At the r2SCAN+rVV10 level, ScAlSe₃ [R3m] shows a formation energy of -1.46 eV per atom.
At the DFT-PBE level, KRhS₂ [R3̄m] shows a formation energy of -0.78 eV per atom.
At the r2SCAN+rVV10 level, NiTeO₃ [R3̄] shows a formation energy of -1.16 eV per atom.
At the DFT-PBE level, ErGa2 [P6/mmm] shows a formation energy of -0.61 eV per atom.